| Formula | Space group | System | Functional | Remark | Result |
|---|---|---|---|---|---|
| single Pt atom on freestanding 1H-MoS2 monolayer with an S divacancy formed by removing the top and bottom S atoms of one column | - | - | rev-vdW-DF2 on r²SCAN+rVV10 geometries | the same calculation in r2SCAN+rVV10 missed its lab check | Eb at the lowest-energy site, relative to the free atom (positive = bound) 5.42 eV; energy of the transition state for crossing the sheet, with the free atom as zero -2.68 eV; energy relative to an adatom on the pristine sheet at its deepest site -2.34 eV; saddle-point energy for permeation through the sheet, relative to an adatom on the pristine sheet 0.40 eV |
| one Bi atom on suspended single-layer 1H-MoSe2 with a vacancy cluster of one Mo plus its six nearest-neighbour Se atoms | - | - | rev-vdW-DF2 on r²SCAN+rVV10 geometries | the same calculation in r2SCAN+rVV10 missed its lab check; the empty opening is metastable | Eb at the lowest-energy site, relative to the free atom (positive = bound) 6.12 eV; energy relative to an adatom on the pristine sheet at its deepest site -5.72 eV |
| one Mo atom on free-standing intact monolayer h-BN under 6% biaxial tension | - | - | r²SCAN+rVV10 | this method missed its lab check | Eb at the lowest-energy site, relative to the free atom (positive = bound) 0.30 eV; energy of the transition state for crossing the sheet, with the free atom as zero 3.15 eV; lowest-energy-site energy with respect to bulk molybdenum 5.70 eV; formation energy of the pass-through transition state, referenced to bulk Mo 9.14 eV |
| single Mn atom on free-standing graphene with a six-atom vacancy (one ring removed) whose 6 edge atoms are each terminated by one F | - | - | r²SCAN+rVV10 | this method missed its lab check; a lower state that displaces an atom of the sheet isn't counted | Eb at the lowest-energy site, relative to the free atom (positive = bound) 0.71 eV; lowest-energy-site energy with respect to bulk manganese 2.75 eV; energy relative to an adatom on the pristine sheet at its deepest site -0.29 eV |
| Pb (single atom) / free-standing pristine 1L 1T-PtSe2 | - | - | HSE06+rVV10 on r²SCAN+rVV10 geometries | the same calculation in r2SCAN+rVV10 missed its lab check; may not be converged | Eb at the lowest-energy site, relative to the free atom (positive = bound) 1.98 eV; energy of the transition state for crossing the sheet, with the free atom as zero 1.28 eV |
| Ru/1T-PtS2 monolayer with one upper-face S monovacancy (one Ru atom, no substrate) | - | - | RPBE on r²SCAN+rVV10 geometries | the same calculation in r2SCAN+rVV10 missed its lab check | Eb at the lowest-energy site, relative to the free atom (positive = bound) 3.74 eV; energy of the transition state for crossing the sheet, with the free atom as zero -1.95 eV; energy relative to an adatom on the pristine sheet at its deepest site -1.04 eV; saddle-point energy for permeation through the sheet, relative to an adatom on the pristine sheet 0.74 eV |
| one Al atom on free-standing graphene with a divacancy whose 4 rim atoms are replaced by N and O in turn | - | - | RPBE on r²SCAN+rVV10 geometries | the same calculation in r2SCAN+rVV10 missed its lab check | Eb at the lowest-energy site, relative to the free atom (positive = bound) 2.69 eV; energy relative to an adatom on the pristine sheet at its deepest site -2.04 eV |
| one Ag atom on free-standing monolayer 1T-HfSe2 with two Se vacancies, one in each face and as close as they can be | - | - | r²SCAN+rVV10 | this method missed its lab check; the empty opening is metastable | Eb at the lowest-energy site, relative to the free atom (positive = bound) 3.25 eV; energy of the transition state for crossing the sheet, with the free atom as zero -2.22 eV; lowest-energy-site energy with respect to bulk silver -0.08 eV; formation energy of the pass-through transition state, referenced to bulk Ag 0.95 eV; energy relative to an adatom on the pristine sheet at its deepest site -1.75 eV; saddle-point energy for permeation through the sheet, relative to an adatom on the pristine sheet -0.72 eV |
| isolated Cu atom on a suspended pristine 1H-WS2 monolayer | - | - | RPBE on r²SCAN+rVV10 geometries | the same calculation in r2SCAN+rVV10 missed its lab check | Eb at the lowest-energy site, relative to the free atom (positive = bound) 0.54 eV; energy of the transition state for crossing the sheet, with the free atom as zero 4.50 eV |
| one K atom on a free-standing GaSe monolayer missing one Se atom from its upper face | - | - | HSE06+rVV10 on r²SCAN+rVV10 geometries | the same calculation in r2SCAN+rVV10 missed its lab check | Eb at the lowest-energy site, relative to the free atom (positive = bound) 2.18 eV; energy relative to an adatom on the pristine sheet at its deepest site -1.15 eV |
| single Co adatom on freestanding single-layer h-BN with an B-centred tetravacancy (central B and its three neighbours removed) | - | - | rev-vdW-DF2 on r²SCAN+rVV10 geometries | the same calculation in r2SCAN+rVV10 missed its lab check | Eb at the lowest-energy site, relative to the free atom (positive = bound) 3.20 eV; energy relative to an adatom on the pristine sheet at its deepest site -2.65 eV |
| one Co atom on free-standing monolayer 1H-WSe2 with O in place of one Se of the upper face | - | - | r²SCAN+rVV10 | this method missed its lab check | Eb at the lowest-energy site, relative to the free atom (positive = bound) 1.82 eV; energy of the transition state for crossing the sheet, with the free atom as zero -0.14 eV; lowest-energy-site energy with respect to bulk cobalt 3.07 eV; formation energy of the pass-through transition state, referenced to bulk Co 4.75 eV; energy relative to an adatom on the pristine sheet at its deepest site -0.11 eV; saddle-point energy for permeation through the sheet, relative to an adatom on the pristine sheet 1.57 eV |
| one In atom on suspended single-layer 1T-SnS2 with a closest-spaced pair of V_S, one per face | - | - | rev-vdW-DF2 on r²SCAN+rVV10 geometries | the same calculation in r2SCAN+rVV10 missed its lab check | Eb at the lowest-energy site, relative to the free atom (positive = bound) 2.29 eV; energy of the transition state for crossing the sheet, with the free atom as zero -0.48 eV; energy relative to an adatom on the pristine sheet at its deepest site 0.10 eV; saddle-point energy for permeation through the sheet, relative to an adatom on the pristine sheet 1.92 eV |
| one Li atom on free-standing monolayer h-BN with a single B vacancy, at 6% biaxial tension | - | - | r²SCAN+rVV10 | this method missed its lab check | Eb at the lowest-energy site, relative to the free atom (positive = bound) 4.83 eV; energy of the transition state for crossing the sheet, with the free atom as zero -4.24 eV; lowest-energy-site energy with respect to bulk lithium -3.20 eV; formation energy of the pass-through transition state, referenced to bulk Li -2.62 eV; energy relative to an adatom on the pristine sheet at its deepest site -4.66 eV; saddle-point energy for permeation through the sheet, relative to an adatom on the pristine sheet -4.07 eV |
| W (single atom) / free-standing pristine 1L 1T-HfS2 | - | - | HSE06+rVV10 on r²SCAN+rVV10 geometries | the same calculation in r2SCAN+rVV10 missed its lab check; may not be converged | Eb at the lowest-energy site, relative to the free atom (positive = bound) 4.31 eV; energy of the transition state for crossing the sheet, with the free atom as zero -1.67 eV |
| one Li atom on free-standing pristine monolayer 1H-WSe2 | - | - | HSE06+rVV10 on r²SCAN+rVV10 geometries | the same calculation in r2SCAN+rVV10 missed its lab check | Eb at the lowest-energy site, relative to the free atom (positive = bound) 1.18 eV; energy of the transition state for crossing the sheet, with the free atom as zero 1.61 eV |
| one N atom on free-standing graphene with a six-atom hole (one ring) whose 6 rim atoms are replaced by N | - | - | r²SCAN+rVV10 | barely checked against measurements | Eb (most stable site, vs. free atom, positive when bound) 1.99 eV; energy relative to ½ N2 (at its deepest site) 2.79 eV; energy relative to an adatom on the pristine sheet (at its deepest site) -1.53 eV |
| isolated Na atom on substrate-free 1H-MoS2 single layer with a same-side S vacancy pair on nearest-neighbour sites of the upper face | - | - | RPBE on r²SCAN+rVV10 geometries | the same calculation in r2SCAN+rVV10 missed its lab check | Eb at the lowest-energy site, relative to the free atom (positive = bound) 2.03 eV; energy of the transition state for crossing the sheet, with the free atom as zero 4.70 eV; energy relative to an adatom on the pristine sheet at its deepest site -1.16 eV; saddle-point energy for permeation through the sheet, relative to an adatom on the pristine sheet 5.57 eV |
| isolated Pb atom on a suspended pristine 1H-TaS2 monolayer | - | - | rev-vdW-DF2 | the same calculation in r2SCAN+rVV10 missed its lab check | Eb at the lowest-energy site, relative to the free atom (positive = bound) 3.78 eV; energy of the transition state for crossing the sheet, with the free atom as zero 2.62 eV; lowest-energy-site energy with respect to bulk lead -0.63 eV; formation energy of the pass-through transition state, referenced to bulk Pb 5.77 eV |
| one Cu atom on suspended single-layer 1H-MoS2 with a vacancy cluster of one Mo plus its six nearest-neighbour S atoms | - | - | rev-vdW-DF2 on r²SCAN+rVV10 geometries | the same calculation in r2SCAN+rVV10 missed its lab check; the empty opening is metastable | Eb at the lowest-energy site, relative to the free atom (positive = bound) 4.73 eV; energy relative to an adatom on the pristine sheet at its deepest site -3.38 eV |
| Cu | Fm-3m | Ta-B pair (Ta on Cu's site and interstitial B), 108-site supercell, 2.44 Å apart, sharing 3 host neighbours, B beside 6 Cu | PBEsol on rescaled r²SCAN geometries | not checked against measurements; the lone B has another site of nearly the same energy | binding energy of the complex (positive if association is favoured) 0.411 eV |
| individual Ni atom on a free-standing 1H-WS2 monolayer in which O occupies one S site of the upper S plane | - | - | r²SCAN+rVV10 | this method missed its lab check | Eb at the lowest-energy site, relative to the free atom (positive = bound) 2.98 eV; energy of the transition state for crossing the sheet, with the free atom as zero 1.54 eV; lowest-energy-site energy with respect to bulk nickel 1.87 eV; formation energy of the pass-through transition state, referenced to bulk Ni 6.39 eV; energy relative to an adatom on the pristine sheet at its deepest site 0.02 eV; saddle-point energy for permeation through the sheet, relative to an adatom on the pristine sheet 4.53 eV |
| individual Ru atom on a free-standing 1H-TaS2 monolayer in which O occupies one S site of the upper S plane | - | - | r²SCAN+rVV10 on rev-vdW-DF2 geometries | this method missed its lab check; noisy, as this method makes the sheet falsely magnetic | Eb at the lowest-energy site, relative to the free atom (positive = bound) 5.91 eV; energy of the transition state for crossing the sheet, with the free atom as zero -2.17 eV; energy relative to an adatom on the pristine sheet at its deepest site -1.48 eV; saddle-point energy for permeation through the sheet, relative to an adatom on the pristine sheet 2.27 eV |
| one Ta atom on a defect-free, freestanding hexagonal SiO2 bilayer | - | - | HSE06+rVV10 on r²SCAN+rVV10 geometries | the same calculation in r2SCAN+rVV10 missed its lab check | Eb at the lowest-energy site, relative to the free atom (positive = bound) 1.82 eV |